Relaxed structures from a DFT study of a regular O atom near the interface of Al2O3 on As-terminated In0.5Ga0.5As(001)

They can include metastable forms and reference structures, such as a clean host or a free molecule. Learned potentials proposed many of the starting structures, and made any amorphous part.

A reaction's end (Al58As56Ga24H5In24O81, charge +1), relaxed in r2SCAN:
248
Lattice="11.849 0 0 0 11.7451 0 -0.5169 -0.4714 31.2563" pbc="T T T"
As 0.917 0.721 0.235
As 4.148 4.715 0.233
As 7.963 2.067 0.259
As 8.126 7.746 0.268
As 10.669 4.858 0.423
H 5.261 5.736 0.416
As 0.694 6.522 0.527
As 9.613 9.704 0.645
As 3.473 9.351 0.651
In 11.817 2.763 1.56
In 5.804 8.73 1.556
Ga 2.655 11.472 1.607
In 5.737 2.942 1.699
Ga 8.538 0.009 1.755
Ga 2.64 5.727 1.926
Ga 9.017 5.951 1.872
In 11.702 8.629 1.901
As 4.115 1.308 3.01
As 10.101 1.397 3.109
As 7.405 4.425 3.113
As 4.206 7.204 3.188
As 7.267 10.18 3.209
As 1.431 4.116 3.298
As 1.413 10.144 3.314
As 10.149 7.297 3.523
In 5.672 -0.069 4.633
Ga 8.709 2.842 4.57
Ga 2.865 2.73 4.67
In 5.739 5.731 4.687
Ga 2.83 8.65 4.674
In 11.607 11.637 4.664
In 11.738 5.652 4.769
Ga 8.667 8.767 4.764
As 1.443 1.304 6.122
As 7.34 1.375 6.068
As 4.186 4.217 6.146
As 4.147 10.165 6.137
As 10.04 4.241 6.151
As 1.475 7.193 6.156
As 7.306 7.242 6.156
As 10.058 10.197 6.192
Ga 8.691 -0.07 7.58
In 5.781 2.79 7.62
In 11.696 2.79 7.579
Ga 2.82 5.713 7.581
Ga 8.696 5.769 7.582
In 5.74 8.718 7.632
In 11.688 8.672 7.589
Ga 2.781 11.597 7.609
As 10.079 1.346 9.047
As 1.437 4.277 9.042
As 4.151 7.192 9.05
As 4.162 1.323 9.073
As 7.341 4.312 9.067
As 10.067 7.222 9.061
As 1.426 10.136 9.079
As 7.361 10.199 9.066
In 11.672 -0.125 10.516
Ga 2.794 2.812 10.499
Ga 8.732 2.841 10.469
In 11.661 5.723 10.497
In 5.729 5.761 10.547
Ga 2.788 8.634 10.51
Ga 8.723 8.73 10.523
In 5.783 -0.101 10.558
As 4.195 10.096 11.936
As 1.396 1.394 11.962
As 7.397 1.426 11.985
As 10.088 4.234 11.977
As 4.146 4.256 12.017
As 1.39 7.18 11.973
As 7.334 7.255 11.976
As 10.099 10.182 12.025
Ga 2.804 -0.14 13.264
Ga 8.716 5.748 13.34
Ga 8.782 0.005 13.449
Ga 2.699 5.676 13.432
In -0.21 2.787 13.523
In 5.81 2.855 13.496
In -0.163 8.662 13.468
In 5.786 8.721 13.515
As 4.168 1.264 14.749
As 4.056 7.169 14.832
As 1.468 10.239 14.775
As 9.993 7.165 14.851
As 7.442 10.316 14.873
As 1.333 4.255 15.034
As 7.437 4.371 14.97
As 10.142 1.344 15.138
Ga 2.906 8.865 16.235
In 5.638 -0.176 16.348
Ga 2.675 2.496 16.253
In 5.835 5.951 16.29
Ga 8.853 8.844 16.284
Ga 8.766 2.937 16.504
In 11.537 5.798 16.458
In -0.053 -0.245 16.553
H 3.14 5.19 17.344
As 4.183 4.075 17.452
As 0.81 7.972 17.469
As 6.681 8.074 17.527
As 2.143 0.593 17.718
H 8.287 0.404 17.817
As 7.236 1.492 17.794
As 4.702 9.625 17.848
As 10.706 9.476 17.913
As 10.019 4.53 18.253
H 1.133 7.678 18.922
Al 3.027 3.916 19.504
O 9.611 -0.228 19.718
O 1.428 4.638 19.791
O 6.885 5.892 19.817
O 0.002 1.96 19.944
Al -0.155 3.746 19.881
Al 6.938 7.836 19.924
Al 1.569 1.032 20.012
Al 8.645 5.707 19.982
Al 7.431 1.773 20.248
O 6.963 9.606 20.209
O 4.513 0.283 20.366
O 8.786 7.48 20.405
Al 10.4 1.064 20.492
O 9.122 2.347 20.522
O 2.807 2.414 20.479
Al 8.353 10.676 20.509
O 3.838 5.131 20.587
O 5.989 2.764 20.736
Al 5.656 10.79 20.67
Al 4.444 1.852 20.924
Al 5.485 5.746 20.878
O 7.138 0.166 20.952
Al 2.138 5.832 21.058
O 5.46 7.511 21.083
O 1.158 -0.127 21.242
O 2.65 7.504 21.416
O 11.154 3.854 21.611
O 8.742 4.962 21.615
O 0.391 6.389 21.6
Al 9.863 8.243 21.663
O -0.287 8.894 21.834
O 9.154 9.877 21.868
Al 9.331 3.324 22.028
Al 4.154 8.303 22.033
O 4.765 10.007 22.055
O 10.513 0.765 22.274
O 6.234 5.129 22.407
Al 1.093 7.857 22.389
Al 0.674 10.408 22.353
Al 6.138 3.338 22.484
O 1.985 4.786 22.542
O 7.762 2.552 22.616
O 4.331 2.663 22.563
Al 0.172 5.004 22.646
Al 7.924 5.903 22.938
Al 2.712 3.289 22.986
O 9.301 7.162 22.993
O 1.954 9.4 23.028
Al 9.744 10.848 23.218
Al 11.405 1.857 23.364
O 1.243 2.438 23.391
Al 4.799 10.964 23.609
O 5.884 0.759 23.718
O 10.079 3.005 23.693
O 4.11 7.7 23.734
O 11.425 10.734 23.801
O 8.478 0.028 24.001
Al 7.473 1.481 24.008
O 1.233 7.307 24.091
O 3.543 0.503 24.16
O 7.098 7.08 24.216
O 6.102 3.149 24.321
O 11.445 5.168 24.336
O 8.299 4.852 24.399
O 6.153 10.034 24.403
Al 4.643 1.919 24.492
O 9.075 9.447 24.524
Al 8.822 7.724 24.627
Al 2.588 8.566 24.577
O 3.239 3.308 24.726
Al 5.41 7.183 24.801
Al 9.95 4.304 24.927
O 3.78 9.951 24.87
O -0.072 1.377 25.045
Al 7.742 10.46 24.987
Al 6.681 4.605 25.144
Al 1.477 2.347 25.306
O 5.131 5.481 25.303
Al 0.807 6.109 25.333
Al -0.146 -0.326 25.407
Al 3.026 -0.324 25.706
O 7.897 1.651 25.806
Al 3.624 4.633 25.892
O 1.354 10.714 25.933
O 2.456 5.878 25.959
O 9.579 6.954 25.956
Al 5.345 9.84 26.021
O 2.46 1.271 26.33
O 4.954 1.943 26.297
O 0.948 3.645 26.308
O 5.351 8.082 26.333
O 2.242 8.415 26.334
O 10.296 -0.005 26.486
O 9.851 3.446 26.463
Al 9.537 1.645 26.603
O 7.139 10.245 26.619
Al 6.57 2.296 26.801
O 6.82 4.061 26.783
O 0.289 6.708 26.916
O 4.429 11.093 26.902
Al 10.571 7.536 27.268
O 11.148 9.231 27.274
Al 1.14 9.531 27.354
O 3.522 3.837 27.501
Al 2.133 6.958 27.504
Al 3.502 2.016 27.585
Al 1.097 3.638 28.038
Al 10.631 10.801 28.008
Al 5.211 7.596 28.066
Al 9.695 3.681 28.321
O 3.84 6.497 28.25
Al 7.711 9.986 28.285
O 9.392 1.901 28.374
Al 6.763 4.825 28.378
O 6.596 6.561 28.444
O 8.437 8.43 28.359
O 0.474 11.114 28.374
O 6.914 1.986 28.459
O 1.865 2.114 28.659
O 11.347 4.078 28.73
O 1.676 5.285 28.729
O 1.773 8.424 28.676
Al 4.762 11.191 28.674
O 8.47 4.887 28.782
O 4.704 9.133 28.798
O 9.063 11.085 28.753
O 4.469 1.312 28.933
O 10.345 6.732 28.856
Al 3.624 4.877 29.021
O 6.558 11.134 29.038
Al 8.45 6.836 29.121
Al 8.016 0.774 29.237
O 5.439 4.071 29.248
O 2.978 11.017 29.193
Al 1.553 0.434 29.371
Al -0.098 5.709 29.399
Al 3.059 9.255 29.6
Al 5.686 2.33 29.735
H 9.535 9.424 30.476

A reaction's end (Al58As56Ga24H5In24O81, charge +1), relaxed in HSE06:
248
Lattice="11.849 0 0 0 11.7451 0 -0.5169 -0.4714 31.2563" pbc="T T T"
As 0.918 0.719 0.228
As 4.154 4.71 0.212
As 7.967 2.08 0.261
As 8.118 7.74 0.274
As 10.648 4.815 0.398
H 5.257 5.735 0.42
As 0.655 6.482 0.508
As 3.457 9.323 0.642
As 9.598 9.685 0.654
In 5.789 8.718 1.55
In 11.804 2.742 1.561
Ga 2.65 11.453 1.597
Ga 8.525 -0.005 1.75
In 5.716 2.92 1.681
Ga 2.622 5.705 1.899
Ga 9.003 5.917 1.855
In 11.689 8.594 1.883
As 4.109 1.285 3.005
As 10.092 1.372 3.107
As 7.381 4.394 3.102
As 4.192 7.179 3.17
As 7.25 10.16 3.203
As 1.413 4.101 3.289
As 1.393 10.114 3.294
As 10.138 7.265 3.506
Ga 8.69 2.814 4.566
In 5.655 11.646 4.63
Ga 2.847 2.703 4.662
In 5.713 5.698 4.674
Ga 2.808 8.62 4.661
In 11.589 11.598 4.654
In 11.718 5.626 4.763
Ga 8.651 8.733 4.753
As 1.42 1.268 6.112
As 7.32 1.342 6.067
As 4.175 4.181 6.147
As 10.028 4.21 6.147
As 7.284 7.203 6.143
As 4.13 10.132 6.13
As 1.452 7.163 6.153
As 10.046 10.159 6.189
Ga 8.671 -0.108 7.578
In 5.765 2.749 7.627
In 11.677 2.751 7.57
Ga 2.794 5.674 7.577
Ga 8.674 5.733 7.579
In 11.671 8.637 7.594
In 5.718 8.674 7.616
Ga 2.761 11.563 7.607
As 10.07 1.307 9.045
As 1.407 4.237 9.045
As 4.136 7.15 9.043
As 4.147 1.28 9.083
As 7.325 4.271 9.076
As 10.05 7.182 9.063
As 1.407 10.1 9.087
As 7.332 10.152 9.055
In 11.655 -0.158 10.523
Ga 2.773 2.775 10.505
Ga 8.727 2.798 10.479
In 5.695 5.708 10.545
In 11.623 5.67 10.504
Ga 2.772 8.584 10.51
Ga 8.699 8.691 10.518
In 5.748 11.57 10.56
As 1.379 1.356 11.974
As 7.373 1.359 11.961
As 4.126 4.213 12.036
As 10.082 4.177 12.018
As 1.363 7.127 11.97
As 7.3 7.205 11.968
As 4.184 10.014 11.967
As 10.08 10.139 12.02
Ga 2.791 -0.193 13.265
Ga 8.655 5.691 13.338
Ga 8.771 -0.029 13.442
In 5.797 2.768 13.476
Ga 2.657 5.633 13.452
In -0.186 8.614 13.452
In -0.167 2.77 13.578
In 5.783 8.634 13.554
As 4.137 1.212 14.755
As 9.99 7.084 14.825
As 1.406 10.217 14.768
As 3.993 7.141 14.892
As 7.415 10.276 14.865
As 7.345 4.34 14.985
As 10.121 1.332 15.129
As 1.383 4.209 15.142
In 5.229 5.297 16.214
Ga 8.889 8.811 16.186
Ga 2.81 8.868 16.265
In 5.636 -0.186 16.354
Ga 2.726 2.404 16.389
Ga 8.702 2.9 16.495
In 11.522 5.756 16.477
In -0.106 11.486 16.556
H 6.16 6.817 17.272
As 0.723 7.967 17.476
As 6.646 8.237 17.575
H 8.436 0.314 17.774
As 2.096 0.46 17.768
As 7.321 1.344 17.804
As 4.525 3.361 17.753
As 10.63 9.46 17.878
As 4.586 9.671 17.858
As 9.979 4.52 18.254
H 1.043 7.693 18.931
Al 3.006 3.967 19.433
O 1.413 4.691 19.75
O 9.638 -0.213 19.76
O 6.872 5.975 19.801
O 0.008 1.991 19.947
Al -0.159 3.775 19.878
Al 8.626 5.753 19.98
Al 6.931 7.901 19.969
Al 1.57 1.059 20.05
Al 7.469 1.781 20.245
O 6.956 9.677 20.222
O 4.568 0.364 20.336
O 8.776 7.525 20.422
Al 10.421 1.087 20.52
O 9.144 2.369 20.535
O 2.768 2.476 20.517
O 3.832 5.198 20.515
Al 8.368 10.716 20.546
O 6.074 2.811 20.723
Al 5.68 10.877 20.725
Al 4.479 1.969 20.794
Al 5.476 5.794 20.868
O 7.173 0.207 21.018
Al 2.144 5.867 21.037
O 5.459 7.56 21.106
O 1.134 -0.096 21.274
O 2.653 7.542 21.413
O 11.159 3.897 21.603
O 8.735 4.994 21.603
O 0.409 6.411 21.604
Al 9.857 8.272 21.686
O -0.293 8.909 21.85
O 9.155 9.901 21.897
Al 9.342 3.362 22.029
Al 4.143 8.357 22.04
O 4.756 10.069 22.061
O 10.518 0.789 22.297
O 6.237 5.162 22.387
Al 1.1 7.877 22.392
Al 0.657 10.428 22.371
O 4.374 2.7 22.499
Al 6.162 3.363 22.47
O 2.013 4.803 22.503
O 7.789 2.59 22.645
Al 0.206 5.018 22.644
Al 2.734 3.282 22.889
Al 7.922 5.924 22.935
O 9.284 7.189 23
O 1.95 9.425 23.027
Al 9.741 10.867 23.252
Al 11.422 1.891 23.356
O 1.25 2.485 23.355
Al 4.797 11.008 23.624
O 5.894 0.787 23.747
O 10.105 3.044 23.686
O 4.109 7.748 23.736
O 11.419 10.749 23.826
O 8.477 0.051 24.027
Al 7.48 1.511 24.018
O 1.245 7.33 24.091
O 3.55 0.544 24.155
O 7.091 7.085 24.233
O 6.104 3.188 24.311
O -0.386 5.198 24.332
O 8.312 4.882 24.396
O 6.139 10.055 24.406
Al 4.653 1.959 24.48
O 9.052 9.466 24.533
Al 8.809 7.743 24.635
Al 2.586 8.598 24.574
O 3.248 3.332 24.669
Al 5.399 7.209 24.802
Al 9.965 4.33 24.919
O 3.772 9.992 24.872
O -0.024 1.41 25.021
Al 7.723 10.482 24.988
Al 6.681 4.647 25.127
Al 1.516 2.394 25.263
O 5.122 5.507 25.287
Al 0.821 6.134 25.334
Al -0.125 -0.275 25.412
Al 3.031 -0.279 25.703
O 7.9 1.693 25.812
Al 3.614 4.649 25.859
O 1.364 10.756 25.943
O 2.472 5.917 25.955
O 9.587 6.996 25.96
Al 5.333 9.867 26.023
O 2.472 1.317 26.313
O 4.957 1.991 26.287
O 0.987 3.688 26.278
O 5.339 8.109 26.331
O 2.233 8.45 26.325
O 10.327 0.062 26.493
O 9.864 3.477 26.459
Al 9.53 1.689 26.614
O 7.125 10.267 26.62
Al 6.569 2.346 26.791
O 6.822 4.109 26.769
O 0.3 6.736 26.92
O 4.427 11.129 26.899
Al 10.586 7.572 27.262
O 11.151 9.27 27.275
Al 1.142 9.567 27.352
O 3.522 3.871 27.481
Al 2.149 6.999 27.492
Al 3.509 2.052 27.571
Al 1.118 3.67 28.01
Al 10.641 10.844 28.003
Al 5.214 7.629 28.065
Al 9.702 3.722 28.324
O 3.842 6.536 28.256
Al 7.709 10.025 28.281
O 9.387 1.947 28.38
O 6.914 2.031 28.449
Al 6.767 4.863 28.366
O 6.597 6.596 28.439
O 8.425 8.472 28.381
O 0.483 11.14 28.378
O 1.87 2.143 28.646
O 11.363 4.114 28.698
O 1.69 5.31 28.719
O 1.788 8.463 28.664
O 9.065 11.126 28.733
Al 4.766 11.231 28.666
O 8.473 4.928 28.768
O 10.35 6.768 28.846
O 4.715 9.169 28.793
O 4.472 1.349 28.921
Al 3.626 4.907 29.001
O 6.562 11.177 29.031
Al 8.451 6.871 29.114
Al 8.011 0.812 29.226
O 5.442 4.109 29.235
O 2.995 11.051 29.207
Al 1.565 0.464 29.368
Al -0.081 5.743 29.359
Al 3.072 9.286 29.596
Al 5.685 2.368 29.721
H 9.499 9.424 30.481

A reaction's end (Al58As56Ga24H5In24O81, charge +1), relaxed in HSE06:
248
Lattice="11.849 0 0 0 11.7451 0 -0.5169 -0.4714 31.2563" pbc="T T T"
As 0.923 0.722 0.216
As 4.145 4.704 0.203
As 7.958 2.067 0.259
As 8.117 7.739 0.268
As 10.64 4.806 0.398
H 5.247 5.731 0.413
As 0.648 6.475 0.509
As 3.452 9.318 0.629
As 9.596 9.683 0.656
In 11.8 2.735 1.565
In 5.78 8.715 1.556
Ga 2.644 11.446 1.595
In 5.707 2.917 1.688
Ga 8.521 -0.012 1.76
Ga 2.617 5.698 1.901
Ga 8.996 5.915 1.855
In 11.681 8.587 1.892
As 4.099 1.28 3.012
As 10.086 1.369 3.115
As 7.373 4.393 3.107
As 4.182 7.176 3.176
As 7.242 10.155 3.21
As 1.405 4.098 3.295
As 1.386 10.113 3.298
As 10.128 7.259 3.513
Ga 8.682 2.811 4.576
In 5.646 11.643 4.642
Ga 2.836 2.701 4.674
In 5.705 5.698 4.684
Ga 2.799 8.619 4.672
In 11.582 11.594 4.667
In 11.71 5.623 4.776
Ga 8.641 8.727 4.767
As 1.408 1.27 6.128
As 7.31 1.341 6.079
As 4.12 10.13 6.144
As 4.164 4.183 6.159
As 10.018 4.208 6.16
As 1.441 7.164 6.167
As 7.271 7.201 6.161
As 10.034 10.158 6.201
Ga 8.659 -0.11 7.598
In 5.754 2.751 7.641
In 11.664 2.752 7.592
Ga 2.784 5.677 7.597
Ga 8.661 5.727 7.599
In 11.656 8.635 7.612
In 5.706 8.676 7.639
Ga 2.749 11.562 7.623
As 4.135 1.283 9.096
As 10.055 1.307 9.068
As 1.393 4.241 9.065
As 7.314 4.264 9.1
As 4.123 7.153 9.068
As 10.033 7.182 9.081
As 1.39 10.102 9.103
As 7.316 10.158 9.082
In 11.639 -0.158 10.548
Ga 2.761 2.776 10.523
Ga 8.71 2.789 10.516
In 11.609 5.677 10.529
Ga 2.754 8.592 10.535
Ga 8.68 8.686 10.544
In 5.737 -0.158 10.591
In 5.687 5.709 10.569
As 1.367 1.357 11.996
As 7.355 1.363 12.018
As 10.069 4.182 12.043
As 1.342 7.139 11.997
As 7.285 7.206 11.999
As 4.161 10.035 11.988
As 10.063 10.136 12.045
As 4.114 4.209 12.053
Ga 2.772 -0.18 13.309
Ga 8.647 5.69 13.378
Ga 8.743 -0.06 13.486
In 5.776 2.794 13.531
Ga 2.65 5.635 13.46
In -0.2 8.629 13.494
In -0.184 2.765 13.597
In 5.745 8.639 13.57
As 4.141 1.209 14.802
As 1.394 10.227 14.825
As 3.96 7.142 14.889
As 9.962 7.111 14.86
As 7.391 10.236 14.922
As 7.297 4.39 15.022
As 10.114 1.311 15.149
As 1.375 4.221 15.14
Ga 8.791 8.742 16.307
Ga 2.813 8.851 16.289
In 5.602 -0.247 16.399
Ga 2.771 2.493 16.397
Ga 8.653 2.885 16.434
In 5.43 5.682 16.43
In 11.527 5.779 16.46
In -0.104 -0.25 16.624
As 6.545 7.889 17.514
As 0.715 7.963 17.514
As 4.571 3.517 17.743
H 8.406 0.329 17.775
As 2.119 0.549 17.783
As 7.287 1.355 17.794
As 10.613 9.442 17.937
As 4.64 9.547 17.889
As 9.991 4.518 18.237
H 6.539 5.233 18.842
H 1.038 7.65 18.96
Al 3 3.966 19.421
O 9.649 -0.159 19.735
O 1.417 4.705 19.744
O 6.835 5.494 19.733
Al -0.158 3.804 19.876
Al 6.918 8.042 19.881
O 0.016 2.024 19.964
Al 8.686 5.691 19.972
Al 1.574 1.087 20.066
O 6.969 9.762 20.133
Al 7.477 1.811 20.215
O 4.538 0.397 20.335
O 8.619 7.458 20.436
Al 10.429 1.126 20.516
O 9.145 2.401 20.535
O 3.823 5.184 20.545
Al 8.377 10.78 20.512
O 2.759 2.514 20.583
O 6.09 2.827 20.732
Al 5.672 10.922 20.671
Al 4.488 2.006 20.782
Al 5.448 5.732 20.907
O 7.167 0.245 21.003
Al 2.142 5.87 21.033
O 5.551 7.5 21.027
O 1.12 -0.081 21.27
O 2.686 7.544 21.39
O 11.151 3.932 21.598
O 8.736 5.003 21.612
O 0.421 6.426 21.588
Al 9.827 8.283 21.658
O -0.312 8.91 21.833
O 9.135 9.913 21.854
Al 9.352 3.369 22.042
Al 4.198 8.337 21.986
O 4.801 10.049 22.013
O 10.507 0.802 22.289
O 6.256 5.165 22.393
Al 1.108 7.893 22.367
Al 0.646 10.435 22.356
O 4.398 2.71 22.5
Al 6.183 3.352 22.481
O 2.009 4.807 22.501
Al 0.21 5.036 22.641
O 7.809 2.6 22.662
Al 2.73 3.266 22.831
Al 7.937 5.939 22.945
O 9.301 7.2 22.98
O 1.94 9.432 23.004
Al 9.737 10.872 23.227
O 1.252 2.476 23.333
Al 11.427 1.885 23.355
Al 4.813 11.003 23.592
O 5.903 0.788 23.728
O 10.125 3.053 23.689
O 4.151 7.745 23.684
O 11.413 10.758 23.808
O 8.481 0.054 24.014
Al 7.485 1.512 24.022
O 3.56 0.535 24.125
O 1.27 7.327 24.06
O 7.111 7.106 24.212
O 6.118 3.183 24.315
O -0.383 5.216 24.326
O 8.323 4.892 24.4
O 6.151 10.055 24.385
Al 4.652 1.958 24.461
Al 2.599 8.599 24.542
O 9.062 9.476 24.499
O 3.247 3.326 24.642
Al 8.83 7.755 24.621
Al 5.417 7.207 24.783
O 3.784 9.984 24.836
Al 9.98 4.336 24.926
O -0.011 1.408 25.014
Al 7.732 10.484 24.974
Al 6.695 4.636 25.134
Al 1.531 2.397 25.24
O 5.139 5.504 25.267
Al 0.838 6.144 25.315
Al -0.121 -0.276 25.4
Al 3.039 -0.285 25.675
O 7.905 1.685 25.814
Al 3.621 4.641 25.835
O 2.486 5.916 25.934
O 9.601 7.007 25.944
O 1.372 10.751 25.917
Al 5.342 9.861 26.001
O 2.484 1.312 26.288
O 4.962 1.983 26.27
O 0.993 3.685 26.261
O 5.344 8.104 26.311
O 2.247 8.448 26.296
O 10.333 0.062 26.484
O 9.867 3.476 26.461
Al 9.534 1.688 26.617
O 7.136 10.252 26.601
Al 6.57 2.337 26.791
O 6.826 4.1 26.773
O 0.315 6.743 26.897
O 4.431 11.118 26.875
Al 10.599 7.571 27.253
O 11.162 9.271 27.259
Al 1.155 9.565 27.329
O 3.532 3.868 27.461
Al 2.161 6.999 27.473
Al 3.513 2.048 27.552
Al 1.123 3.667 27.994
Al 5.22 7.625 28.05
Al 10.651 10.843 27.995
O 3.849 6.532 28.24
Al 9.708 3.718 28.333
Al 7.72 10.018 28.267
O 9.393 1.943 28.381
O 6.919 2.026 28.448
Al 6.77 4.86 28.368
O 6.603 6.594 28.427
O 8.441 8.465 28.368
O 0.496 11.14 28.358
O 1.878 2.139 28.624
O 1.801 8.463 28.64
Al 4.772 11.224 28.646
O 11.372 4.109 28.693
O 1.696 5.308 28.702
O 9.072 11.122 28.722
O 8.478 4.928 28.766
O 10.365 6.761 28.833
O 4.722 9.166 28.776
O 4.478 1.343 28.9
Al 3.63 4.902 28.987
O 6.568 11.17 29.009
Al 8.461 6.868 29.111
Al 8.013 0.804 29.224
O 5.442 4.104 29.23
O 3.003 11.048 29.192
Al 1.574 0.462 29.356
Al -0.07 5.736 29.36
Al 3.079 9.284 29.584
Al 5.684 2.361 29.718
H 9.501 9.427 30.485

A reaction's end (Al58As56Ga24H5In24O81, charge +1), relaxed in r2SCAN:
248
Lattice="11.849 0 0 0 11.7451 0 -0.5169 -0.4714 31.2563" pbc="T T T"
As 0.92 0.72 0.229
As 4.136 4.702 0.215
As 7.96 2.074 0.263
As 8.119 7.736 0.263
As 10.643 4.819 0.409
H 5.245 5.721 0.423
As 0.664 6.487 0.514
As 3.466 9.337 0.64
As 9.604 9.694 0.646
In 11.801 2.741 1.567
In 5.793 8.712 1.556
Ga 2.644 11.451 1.604
In 5.72 2.922 1.69
Ga 8.526 -0.005 1.751
Ga 2.62 5.7 1.913
Ga 9.002 5.925 1.862
In 11.689 8.598 1.893
As 4.103 1.285 3.009
As 10.087 1.372 3.115
As 7.385 4.401 3.112
As 4.186 7.177 3.181
As 7.256 10.159 3.21
As 1.417 4.095 3.3
As 1.396 10.116 3.306
As 10.133 7.269 3.516
Ga 8.689 2.816 4.57
In 5.654 11.647 4.633
Ga 2.849 2.701 4.669
In 5.712 5.698 4.685
Ga 2.809 8.621 4.669
In 11.587 11.601 4.664
In 11.717 5.625 4.769
Ga 8.65 8.736 4.762
As 1.427 1.268 6.12
As 7.324 1.343 6.071
As 4.129 10.132 6.136
As 4.171 4.178 6.156
As 10.023 4.209 6.152
As 1.457 7.162 6.158
As 7.288 7.205 6.151
As 10.041 10.16 6.197
Ga 8.671 -0.106 7.582
In 5.766 2.747 7.633
In 11.678 2.751 7.575
Ga 2.794 5.673 7.581
Ga 8.673 5.732 7.583
In 11.671 8.635 7.599
In 5.718 8.675 7.624
Ga 2.762 11.56 7.61
As 10.065 1.306 9.048
As 1.412 4.236 9.048
As 4.132 7.147 9.046
As 4.143 1.276 9.086
As 7.33 4.27 9.08
As 10.046 7.18 9.066
As 1.413 10.098 9.09
As 7.336 10.154 9.06
In 11.655 -0.159 10.523
Ga 2.773 2.772 10.505
Ga 8.728 2.798 10.481
In 5.695 5.707 10.549
In 11.621 5.666 10.507
Ga 2.772 8.581 10.512
Ga 8.698 8.69 10.519
In 5.748 11.568 10.568
As 1.383 1.353 11.973
As 7.379 1.36 11.963
As 4.122 4.208 12.035
As 10.079 4.173 12.021
As 1.365 7.125 11.969
As 7.306 7.203 11.969
As 4.179 10.01 11.97
As 10.078 10.138 12.018
Ga 2.787 -0.198 13.265
Ga 8.659 5.689 13.339
Ga 8.774 -0.03 13.44
Ga 2.656 5.628 13.447
In 5.798 2.767 13.479
In -0.187 8.613 13.452
In -0.165 2.765 13.579
In 5.786 8.633 13.557
As 4.134 1.203 14.75
As 9.988 7.082 14.826
As 1.405 10.217 14.77
As 3.986 7.136 14.884
As 7.428 10.275 14.862
As 7.35 4.342 14.985
As 10.119 1.327 15.129
As 1.391 4.203 15.14
In 5.233 5.304 16.219
Ga 8.887 8.803 16.195
Ga 2.809 8.86 16.257
In 5.638 -0.198 16.352
Ga 2.734 2.398 16.386
Ga 8.698 2.893 16.488
In 11.525 5.747 16.475
In -0.114 11.477 16.569
H 6.178 6.8 17.259
As 0.738 7.952 17.487
As 6.655 8.224 17.573
H 8.432 0.313 17.777
As 2.088 0.471 17.772
As 7.317 1.343 17.803
As 4.519 3.368 17.752
As 10.628 9.443 17.897
As 4.576 9.657 17.857
As 9.971 4.52 18.25
H 1.063 7.685 18.943
Al 2.999 3.974 19.422
O 1.404 4.699 19.74
O 9.645 -0.218 19.753
O 6.867 5.97 19.794
O 0.007 1.997 19.944
Al -0.167 3.782 19.868
Al 1.573 1.072 20.049
Al 8.623 5.749 19.971
Al 6.931 7.901 19.966
Al 7.466 1.787 20.241
O 6.954 9.679 20.211
O 4.569 0.373 20.325
O 8.773 7.524 20.418
Al 10.422 1.089 20.512
O 9.144 2.369 20.531
O 2.763 2.486 20.509
O 3.825 5.201 20.508
Al 8.37 10.713 20.54
O 6.072 2.822 20.717
Al 5.681 10.883 20.72
Al 4.475 1.979 20.788
Al 5.47 5.794 20.862
O 7.178 0.211 21.018
Al 2.136 5.875 21.026
O 5.457 7.564 21.1
O 1.151 -0.081 21.279
O 2.649 7.548 21.405
O 11.151 3.904 21.596
O 8.729 4.996 21.598
O 0.395 6.425 21.594
Al 9.868 8.27 21.676
O -0.285 8.927 21.84
O 9.151 9.895 21.894
Al 9.338 3.365 22.026
Al 4.141 8.361 22.033
O 4.755 10.073 22.054
O 10.518 0.786 22.292
O 6.23 5.171 22.386
Al 1.099 7.887 22.388
Al 0.672 10.439 22.371
O 4.368 2.708 22.495
Al 6.158 3.371 22.467
O 2.001 4.811 22.498
O 7.786 2.596 22.64
Al 0.191 5.031 22.635
Al 2.726 3.291 22.892
Al 7.921 5.935 22.929
O 9.307 7.185 22.997
O 1.963 9.431 23.026
Al 9.749 10.872 23.239
Al 11.415 1.889 23.361
O 1.245 2.481 23.358
Al 4.8 11.011 23.616
O 5.892 0.79 23.733
O 10.099 3.045 23.686
O 4.111 7.746 23.73
O 11.428 10.752 23.822
O 8.483 0.053 24.016
Al 7.482 1.51 24.01
O 1.241 7.337 24.089
O 3.544 0.548 24.15
O 7.099 7.11 24.212
O 6.097 3.191 24.308
O -0.392 5.203 24.325
O 8.305 4.886 24.391
O 6.15 10.06 24.399
Al 4.65 1.963 24.473
O 9.073 9.469 24.538
Al 8.823 7.746 24.63
Al 2.592 8.6 24.576
O 3.245 3.338 24.671
Al 5.409 7.217 24.793
Al 9.959 4.34 24.92
O 3.779 9.994 24.869
O -0.042 1.413 25.034
Al 7.737 10.483 24.988
Al 6.684 4.639 25.133
Al 1.505 2.397 25.268
O 5.134 5.514 25.29
Al 0.819 6.131 25.328
Al -0.13 -0.281 25.413
Al 3.029 -0.279 25.701
O 7.901 1.689 25.808
Al 3.625 4.656 25.857
O 2.473 5.916 25.948
O 1.365 10.752 25.938
O 9.584 6.976 25.958
Al 5.34 9.874 26.018
O 2.465 1.318 26.315
O 4.956 1.984 26.285
O 0.971 3.692 26.281
O 5.347 8.114 26.326
O 2.247 8.45 26.331
O 10.312 0.042 26.489
O 9.861 3.48 26.458
Al 9.537 1.684 26.604
O 7.132 10.275 26.62
Al 6.57 2.332 26.797
O 6.824 4.097 26.774
O 0.3 6.734 26.913
O 4.429 11.132 26.9
Al 10.584 7.566 27.259
O 11.153 9.264 27.27
Al 1.146 9.565 27.352
O 3.527 3.872 27.479
Al 2.148 6.992 27.494
Al 3.509 2.051 27.571
Al 1.108 3.67 28.015
Al 10.636 10.835 28.005
Al 5.218 7.63 28.059
Al 9.702 3.716 28.32
O 3.847 6.534 28.252
Al 7.71 10.021 28.284
O 9.392 1.939 28.375
Al 6.767 4.858 28.368
O 6.602 6.594 28.431
O 8.434 8.465 28.366
O 0.48 11.144 28.373
O 6.914 2.026 28.457
O 1.867 2.146 28.648
O 11.359 4.114 28.71
O 1.689 5.315 28.715
O 1.779 8.456 28.671
O 9.066 11.119 28.746
Al 4.765 11.228 28.67
O 8.475 4.923 28.772
O 10.353 6.766 28.849
O 4.712 9.168 28.792
O 4.47 1.348 28.924
Al 3.631 4.906 29.004
O 6.56 11.172 29.035
Al 8.453 6.865 29.11
Al 8.017 0.809 29.232
O 5.44 4.109 29.24
O 2.986 11.048 29.201
Al 1.56 0.465 29.368
Al -0.079 5.745 29.37
Al 3.067 9.283 29.596
Al 5.683 2.366 29.731
H 9.521 9.42 30.476
